Simulation summary

r2SCAN predicts that the (101) surface of Sr3LaFe2Ta2O12 [P1] has a surface energy per unit area of 1.16 J/m^2.

r2SCAN predicts that the (11-20) surface of SrNi3Ge2 [P63/mmc] (no spin) has a surface energy per unit area of 1.30 J/m^2.

r2SCAN+rVV10 gives the (100) surface of Tl2HgSnS4 [I-42m] a surface energy per unit area of 0.32 J/m^2.

r2SCAN predicts that the (211) surface plane of tetragonal MnSn2 (manganese distannide) [No. 140] has a surface energy per unit area of 0.75 J/m^2.

r2SCAN predicts that the hexagonal Hf6NiBi2(21-30) surface [No. 189] (without spin polarization) has a surface energy per unit area of 1.53 J/m^2.

r2SCAN+rVV10 predicts that the monoclinic Ag2HgSnSe3S(11-1) surface [No. 8] (remark: perhaps lowered by a distortion) has a surface energy per unit area of 0.40 J/m^2.

r2SCAN predicts that the (001) surface of L10 NiPt [P4/mmm] has a surface energy per unit area of 2.37 J/m^2.

r2SCAN gives the orthorhombic NaBa3Ti5Ta3O21(112) surface [No. 36] a surface energy per unit area of 1.06 J/m^2.

r2SCAN gives the (01-1) surface of CdSnGeAsP [P1] (remark: may be polar) a surface energy per unit area of 0.71 J/m^2.

r2SCAN predicts that the tetragonal Ag6ZnIn2(201) surface [No. 136] has a surface energy per unit area of 0.81 J/m^2.

r2SCAN+rVV10 gives the cubic Sc2Ni(311) surface [No. 227] (without spin polarization) a surface energy per unit area of 1.72 J/m^2.

r2SCAN predicts that the rhombohedral MnFe3Si4(0001) surface [No. 146] has a surface energy per unit area of 2.13 J/m^2.

r2SCAN predicts that the rhombohedral lanthanum nickel manganite(10-11) surface has a surface energy per unit area of 1.58 J/m^2.

r2SCAN gives the cubic PtZnGe(331) surface [No. 216] a surface energy per unit area of 1.03 J/m^2.

r2SCAN gives the (100) surface of TiFe7 [Im-3m] a surface energy per unit area of 2.38 J/m^2.

r2SCAN gives the L12 TiPd3(211) surface [No. 221] a surface energy per unit area of 1.99 J/m^2.